Simulation summary

Compound & Space group & Method & Remark & E_f [eV/atom] \\
\hline
In4SbN3 & No. 221 & DFT-HSE06 & doubtful: it includes the strain energy of another functional's geometry & 1.02 \\
Si6C3Sn2Ge & No. 42 & rSCAN & doubtful: it includes the strain energy of another functional's geometry & 0.38 \\
RbYS2 & No. 160 & DFT-r2SCAN & - & -2.16 \\
In4AlAs5 & No. 44 & mBEEF & - & -0.39 \\
MgBeAsH & No. 156 & MACE-MPA-0 (machine-learned potential) & - & -0.27 \\
wurtz-kesterite Li2ZnGeSe4 & - & optB88-vdW & doubtful: it includes the strain energy of another functional's geometry & -0.81 \\
RbNa2BiBr6 & No. 146 & r2SCAN+D3(BJ)-ATM & - & -1.62 \\
GaSi2Ge & No. 160 & rev-vdW-DF2 & - & 0.33 \\
Nb3SeS5 & No. 146 & r2SCAN+D3(BJ) & - & -1.20 \\
Cu3In & No. 139 & optB88-vdW & - & 0.05 \\
LiCaZn4Ga2Al2 & No. 21 & optPBE-vdW & - & -0.20 \\
ScInN2 & No. 8 & DFT-r2SCAN & - & -1.00 \\